We ran HISS on a regular Si-Si bond with added 2 H near the interface of SiO2 on Si0.5Ge0.5(001) strained to Si (1.6 Å into the Si0.5Ge0.5 from interface 1) (remark: one site in one model; one charge is only metastable; the passivant doesn't stay bonded at the defect; the defect moves or rebonds away from this site; includes a wider rearrangement of the stack; its rebonding leaves an atom further out short of a bond; its depth differs with its charge; the same calculation in HSE06 missed its lab check) and found that its (+1/0) charge transition level above the VBM of Si0.5Ge0.5 is -1.88 eV.
We ran r2SCAN on an O atom (bonded to 1 Ga and 2 Zn; 2.69 Å from the defect) at an O vacancy with one H 4.0 Å away (charge -1; as H on metal; the missing O was bonded to 2 Ga and 2 Zn; the metals nearest to the vacant site are Ga at 1.3 Å, Zn at 1.8 Å, Zn at 2.0 Å, Zn at 3.1 Å and Ga at 3.6 Å) in In-Ga-Zn oxide (amorphous, 1:3:6 metal atomic ratio) (remark: not checked against measurements; a learned potential made the glass; metals trap two of the electrons, and in HSE06 such forms are almost never as stable as charge +1; includes a lasting rearrangement of the glass; without the cell's charged background, about 0.2 eV higher per unit of positive charge; with the core hole its sign may differ) and found that its O 1s XPS binding energy shift (initial-state approximation) referenced to the mean of all O sites in the defect-free film is -0.47 eV and its O 1s binding energy shift in the initial-state approximation, relative to the same atom without the defect is 0.01 eV.
We ran transition-state theory on RPBE with r²SCAN+rVV10's prefactor on a Ga adatom on W(100) (remark: the same calculation in r2SCAN+rVV10 missed its lab check on barriers; the prefactor is assumed, and may be tenfold off) and found that its surface exchange rate per path for the adatom at 25 °C is 6e-18 s⁻¹, its surface exchange rate per path for the adatom at 100 °C is 6.3e-12 s⁻¹, its surface exchange rate per path for the adatom at 250 °C is 4.6e-05 s⁻¹ and its surface exchange rate per path for the adatom at 400 °C is 0.29 s⁻¹.
We ran HSE06-D3(BJ)//r²SCAN+rVV10 with a CCSD(T) cluster correction on the reaction SnH2* → Sn* + H2(g) (elimination from an adsorbed fragment; the group's H leaves with one of its own H atoms) bridging neighbouring atoms of two dimers in one row (Ge and Ge) on 2×1-reconstructed Ge(001), otherwise H-terminated (2.56 nm² cell) (remark: not checked against measurements) and found that its activation energy is 1.70 eV and its reverse activation barrier measured from the adsorbed final state is 1.41 eV.
When an O atom (bonded to 2 In and 2 Zn; 3.10 Å from the defect) at an O vacancy holding one H (charge +1; as H on metal; the missing O was bonded to 2 In and 2 Zn; nearest metals Zn at 1.9 Å, In at 2.1 Å, In at 2.2 Å, Zn at 2.3 Å and Zn at 3.0 Å) in amorphous In-Zn-O with In:Zn = 1:1 is calculated with LAK on r²SCAN geometries (remark: such values missed their lab check; a learned potential made the glass), the nuclear quadrupole coupling constant C_Q of ¹⁷O is 1.69 MHz.
We ran ωB97X-D3(BJ) on the exit-channel complex of the protolysis TiH2Cl2(g) + H2(g) → TiH3Cl(g) + HCl(g) (singlet) and found that its ΔS with respect to the free reactants at 298 K and 1 bar is -98.9 J/(mol K) and its overall charge on the first reactant's atoms by Hirshfeld (stockholder) partitioning is -0.02 e.
When the aqueous cleavage of the Si-O bond of SiF3-OSi(OH)3 (a cluster model of SiO2) by HF2⁻ (4 further explicit waters, etchant at 1 mol/L, associative path) is calculated with PBE0-D3(BJ)/SMD//B3LYP-D4 (remark: this method missed its lab check; in ωB97M-V/SMD it lies below a neighboring minimum, so is no barrier from that side), the free energy of TS1 (Si–F formation with H transfer) relative to the isolated reactants at 25 °C is 4.8 kJ mol⁻¹ and the free energy of the H-transfer transition state TS3 relative to the isolated reactants at 25 °C is -34.6 kJ mol⁻¹.
We ran r²SCAN+rVV10 on a Co atom (bonded to N and 3 C) of intact adsorbed Co(CO)3(NO) on adsorbate-free Rh(111) (coverage 1.01 per nm²) (remark: at best metastable, as a reacted form is lower) and found that its Co-N bond distance is 1.62 Å, its Co-C bond distance is 2.03 Å and its z − z(top heavy atom of the adsorbate-free surface) is 2.2 Å.
When a freestanding 0.86-nm-thick (010)-oriented thin film of PdSi (Pnma) (5 atomic layers, 300 K, current along [001]) is calculated with PBEsol on rescaled r²SCAN geometries (remark: not checked against measurements), the ballistic conductance per unit width for a Fermi level shift of -0.2 eV is 3.93 G₀/nm, the ballistic conductance per unit width for a Fermi level shift of -0.1 eV is 3.93 G₀/nm, the ballistic conductance per unit width for a Fermi level shift of +0.1 eV is 4.12 G₀/nm and the ballistic conductance per unit width for a Fermi level shift of +0.2 eV is 3.76 G₀/nm.
When the N_{O}–Ca_{Hf} center in baddeleyite-type HfO2 (charge -2, spin 1/2, on the O site with 4 Hf at a mean 2.20 Å, about C1 symmetry, nucleus: O with 4 Hf at 2.11 to 2.30 Å, 2.6 Å from the atom with the most spin) is calculated with HSE06 (remark: the sign means little, as η is near 1), the ¹⁷O NQCC is -0.76 MHz and the EFG asymmetry (V_xx − V_yy)/V_zz is 0.94.
We ran r²SCAN with a full core hole on an O atom (neighbours Ga at 1.84 Å (which has 4 O), Ga at 1.88 Å (5 O), Ga at 1.93 Å (5 O)) in amorphous Ga-Zn oxide (Ga:Zn = 5:1) (defect-free, quenched sample 8, 1 eV broadening, energy scale calibrated to ZnO's measured peak) (remark: such values missed their lab check; a learned potential made the glass) and found that its oxygen K-edge photoabsorption onset (defined by σ reaching 0.25 Mb) is 532.89 eV, its center of gravity of the O K-edge absorption from 528 to 548 eV is 538.97 eV, its energy of the 1st of 2 peaks in the oxygen K-edge X-ray absorption spectrum is 534.9 eV and its photon energy of O K-edge absorption peak 2 of 2 is 538.2 eV.
When the reaction cyclo[CH2CHCHCHCHCH]* → C6H6* + H* on Ir(100) is calculated with rev-vdW-DF2 (remark: not checked against measurements), the reaction energy at infinite separation of the adsorbed species is -0.67 eV.
When the Zn_{In}–Ge_{In} center in c-In2O3 (charge +1, spin 1/2, on the In site with 6 O at a mean 2.18 Å and the In site with 6 O at a mean 2.19 Å, about C1 symmetry, nucleus: In with 6 O at 2.16 to 2.26 Å, 2.26 Å from the atom with the most spin) is calculated with PBEsol on HSE06 geometries (remark: a lower, rearranged state exists; the isotropic part lacks core polarization), the indium-115 isotropic HFC constant is -77.7 MHz and the ¹¹⁵In anisotropic HF coupling A_aniso (A∥ = A_iso + 2A_aniso) is 0.33 MHz.
We ran DD-RSH-CAM on the point defect C_{i} in Ga3AlP4 (P-43m) (an ordered alloy) (remark: a lower state may be missing; this method missed its lab check) and found that its transition level ε(1+/2+) measured from the VBM is 0.32 eV, its transition level ε(1+/2+) measured down from the CBM is 2.06 eV, its transition level ε(0/1+) measured from the VBM is 0.86 eV, its transition level ε(0/1+) measured down from the CBM is 1.52 eV, its transition level ε(1−/0) measured from the VBM is 1.51 eV and its transition level ε(1−/0) measured down from the CBM is 0.87 eV.
When Ruddlesden-Popper Sr4Ti3O10 with 1 Sr replaced by Ba per 2 formula units (stress-free, space group Amm2, the ideal Ruddlesden-Popper cell's axes a ≤ b) is calculated with r²SCAN+rVV10 (remark: this method missed its lab check), the soft-mode frequency (E ∥ a) is 54 1/cm, the soft-mode frequency along the b axis is 54 1/cm, the soft-mode frequency (E ∥ c) is 186 1/cm, the relative contribution of the soft mode to the lattice dielectric constant along a is 0.42, the soft-mode fraction of the ionic dielectric tensor component ε_ion,bb is 0.42 and the proportion of the ionic dielectric response along c arising from the soft phonon is 0.22.
When the point defect Ir_{Ga} in Ga7AlAs8 (F-43m) (an ordered alloy, on the 4a site with 4 As neighbours at a mean 2.46 Å) is calculated with G0W0 from r²SCAN + r²SCAN relaxation energies (remark: spin-orbit coupling matters here, and is left out; less sure for a partly filled d or f shell; not converged with the cell's size; not checked against measurements), the transition level ε(0/1+) measured from the VBM is 0.74 eV and the transition level ε(1−/0) measured from the VBM is 1.10 eV.
We ran r²SCAN+rVV10 on the reaction PH2* → PH* + H* (decomposition of an adsorbed fragment; the group's H moves to a surface Si atom that is two bonds from its site) at the two atoms of one dimer (Si-PH2 and Si-H) on otherwise clean Si(001)-2×1 with one C atom substituted at the nearest equivalent top-layer site that is not bonded to the site (2.36 nm² cell) (remark: a bare dimer is flat rather than buckled in some state) and found that its zero-point vibrational energy correction to the barrier height is -0.11 eV and its zero-point vibrational contribution to the energy of reaction is -0.04 eV.
When Li on Zn's site next to interstitial F in InGaZnO4 (P2/m) (Ga and Zn ordered in rows, charge +1, spin 3/2, about C1 symmetry, nucleus: Li with 1 F at 1.87 Å and 3 O at 1.94 to 2.22 Å, part of the defect, 2.41 Å from the atom with the most spin) is calculated with HSE06, the contact hyperfine coupling to the lithium-7 nucleus is -0.29 MHz, the ⁷Li dipolar hyperfine coupling T (A∥ = a_iso + 2T) is 0.68 MHz, the e²qQ/h for ⁷Li is -0.25 MHz, the EFG asymmetry (V_xx − V_yy)/V_zz is 0.35 and the integrated spin magnetization in the atom's Voronoi volume is 0.003 electrons.
When Sc impurity at the bcc-Mo Σ19(116)[1-10] STGB (substituting for Mo 2.7 Å from the boundary plane, one solute atom per 0.61 nm²) is calculated with r2SCAN (remark: this method missed its lab check), the energy change on moving the solute from a substitutional site in bulk Mo to the segregation site is -0.42 eV.
When an O atom (bonded to 2 In and 1 Ga; to 3 In and 1 Ga without the defect; 1.70 Å from the defect) at interstitial H (charge -1; as a hydroxyl; nearest metals In at 2.6 Å, In at 2.6 Å, In at 2.6 Å, Ga at 2.8 Å and In at 2.9 Å) in amorphous In-Ga-O with In:Ga = 2:1 is calculated with r2SCAN (remark: not checked against measurements; a learned potential made the glass; it may ionize in a larger cell; metals trap two of the electrons, and in HSE06 such forms are almost never as stable as charge +1; without the cell's charged background, about 0.2 eV higher per unit of positive charge; with the core hole its sign may differ), the O 1s XPS binding energy shift (initial-state approximation) referenced to the mean of all O sites in the defect-free film is -0.30 eV and the O 1s binding energy shift in the initial-state approximation, relative to the same atom without the defect is -0.83 eV.
When an O atom (in C2H2F3O2; bonded to C, and to Si of the surface) of reacted CF3COOH (turned into C2H2F3O2 (with H from the slab, on Si)) on Si(111) with a full monolayer of H, one bound to each top Si atom (coverage 0.87 per nm²) is calculated with r²SCAN on r²SCAN+rVV10 geometries (remark: other products may be lower), the Bader atomic charge q(O) in the electronic ground state is -1.39 e, the Bader charge on core-ionised O, counting the hole's positive charge is -0.81 e and the change in adsorbate Bader electron population from the ground state to the core-hole state (overestimates electron transfer) is 0.20.
We ran r²SCAN+rVV10 on the reaction O-H* + Si2Cl6 → O-Si(SiCl3)Cl2* + HCl (first ligand exchange; SiCl3 = trichlorosilyl) on TiN(111), with a full layer of O in the places of the next N, and H on one O in three (0.93 nm² cell) (remark: this method missed its lab check on barriers) and found that its E_a (relative to the adsorbed state) is 1.01 eV, its E_TS − E(separated reactants) is 0.29 eV, its reverse activation barrier measured from the adsorbed final state is 1.18 eV and its max(E_j − E_i) over all states i and later states j of the reaction path, including the desorbed state is 1.01 eV.
We ran ωB97M-V/SMD//B3LYP-D4 on IM2 (aqueous Hf–O cleavage by HF2⁻, HfF3-OHf(OH)3 cluster model of HfO2) (3 further explicit waters, etchant at 1 mol/L, a path on which the metal first binds the new group; at this point: with the bond whole and a new group other than water on the metal) and found that its Wiberg bond index of the Hf–O bond to the leaving group is 0.46, its IAO-derived charge of the hafnium center is 1.87 e and its charge of the departing O atom in the intrinsic atomic orbital basis is -0.83 e.
We ran DD-PBE0 on HSE06 geometries on the Sn_{Ga}–Ca_{Ga} center in β-Ga2O3 (charge +1, spin 1/2, on the Ga site with 6 O at a mean 2.00 Å and the Ga site with 6 O at a mean 2.00 Å, about C1 symmetry, nucleus: Ga with 6 O at 1.93 to 2.06 Å, 2.06 Å from the atom with the most spin) and found that its ⁶⁹Ga quadrupolar coupling constant C_Q is 14.8 MHz and its integrated spin magnetization in the atom's Voronoi volume is -0.005 electrons.
When the reaction Si-O + HBr → Si-Br + H-O of one molecule with one Si-O bond in organosilicate glass (SiCOH) with one methyl group to three Si (modelled as Si30C10O55H30) (at one 1.63 Å bond picked as typical, with the attacked Si bonded to 3 O and 1 C, and the leaving O to 2 Si at an angle of 144° to the bond, with the molecule beside it, before it reacts) is calculated with r²SCAN+rVV10 (remark: the glass is a bond-switching model), the Bader charge on Si at the site of attack is 3.15 e, the net Bader charge on the departing O is -1.64 e, the AIM charge on the bromine atom from the reactant molecule is -0.14 e and the AIM charge on the hydrogen atom being transferred is 0.17 e.
We ran HSE06 on N on O's site in amorphous In-Zn oxide (In:Zn = 1:2) (at an O site originally bonded to Zn at 1.94 Å, In at 2.17 Å, In at 2.17 Å, Zn at 2.32 Å, Fermi level at the conduction band minimum, against ½N2 and ½O2) (remark: a learned potential made the glass; not checked against measurements, and a related check on crystals missed; one site in one model; includes a lasting rearrangement of the glass) and found that its defect formation energy, q = +1 is 5.67 eV and its defect formation energy, q = -1 is 4.34 eV.
We ran r2SCAN on a Ga atom (bonded to 4 O; 3.93 Å from the defect) at interstitial H (charge -1; as H on metal; nearest metals Ga at 1.5 Å, In at 2.3 Å, Ga at 3.4 Å, Ga at 3.7 Å and Zn at 3.8 Å) in In-Ga-Zn oxide (amorphous, 3:2:1 metal atomic ratio) (remark: not checked against measurements; a learned potential made the glass; usually not the lowest form at this charge; includes a lasting rearrangement of the glass; without the cell's charged background, about 0.2 eV higher per unit of positive charge; with the core hole its sign may differ) and found that its Ga 1s XPS binding energy shift (initial-state approximation) referenced to the mean of all Ga sites in the defect-free film is 0.24 eV and its Ga 1s binding energy shift in the initial-state approximation, relative to the same atom without the defect is 0.01 eV.
When a Zn atom (bonded to 4 O; 3.48 Å from the defect) at an O vacancy (charge +2; the missing O was bonded to 1 In and 3 Zn; nearest metals Zn at 2.1 Å, Zn at 2.1 Å, In at 2.5 Å, Zn at 2.8 Å and In at 3.3 Å) in amorphous In-Zn-O with In:Zn = 1:3 is calculated with LAK on r²SCAN geometries (remark: such values missed their lab check; a learned potential made the glass; the sign means little, as η is near 1), the zinc-67 quadrupolar coupling C_Q is -17.2 MHz.
When the band of the up-and-down vibration of H bonded to three Ru (mixed with the in-plane vibration of H bonded to three Ru; one mode per cell) at the reacting site before the step SiH3* → SiH2* + H* (earlier: SiH4 dissociates at its bond to H) on bare Ru(0001) (1.0 nm² cell) is calculated with rev-vdW-DF2 (remark: not checked against measurements; other bonds also changed, which the equation doesn't show), the integrated IR absorption intensity per cell, polarised along the surface normal is 0.0 km/mol.
We ran r²SCAN molecular dynamics on the recoil ejection of H2O from the surface of α-quartz SiO2(0001) with 9.7 geminal silanols per nm², then modified (added HCl: 4.2 per nm²) (kick along the outward normal to the group H2O as a whole, which has 1 O-Si bond to the surface and whose O lies 3.30 Å below the highest atom, 1.44 nm² cell at 0 K, one trajectory after a recoil of 7.016 eV) (remark: may be off, as the trajectory didn't conserve energy well) and found that its atomic-sphere magnetic moment of the H2O group at t = 197.91 fs is 0.00 μB, its atomic-sphere magnetic moment of the H2O group at t = 220.92 fs is 0.00 μB and its atomic-sphere magnetic moment of the H2O group at t = 241.45 fs is 0.00 μB.
When the recoil ejection of SiCl from the surface of β-Si3N4(0001) with 6.0 NH2 and 6.0 NH per nm², then modified (NH2 replaced by Cl: 0.7 per nm²) (kick along the outward normal to the group SiCl as a whole, which has 3 Si-N bonds to the surface and whose Si lies 2.30 Å below the highest atom, 1.50 nm² cell at 0 K) is calculated with r²SCAN+rVV10 on r²SCAN geometries (remark: not checked against measurements), the energy to remove a neutral SiCl fragment to infinity without any relaxation is 13.10 eV.
We ran r²SCAN+rVV10 with HSE06 band edges on interstitial Ti in cristobalite-like GeSe2 (I-42d) (in the growth that favours it most, with chemical potentials relative to the elements of -3.09 eV for Ti) (remark: a lower state may be missing; the defect may not keep this charge in a larger cell; an unsure finite-size correction; not checked against measurements) and found that its charge-state +4 formation energy (E_F at the VB maximum) is 0.77 eV.